formula	system	method	remark	E_t − E_v (+2/+1), 4H-SiC [eV]
interstitial C near the interface of SiO2 on 4H-SiC(1-100)	1.1 Å into the amorphous SiO2 from interface 1, bonded to 1 C + 1 O at charge +2, bonded to 1 O + 2 Si at charge -2	HISS	one site in one model; includes a wider rearrangement of the stack; the defect moves or rebonds away from this site; the same calculation in HSE06 missed its lab check	1.32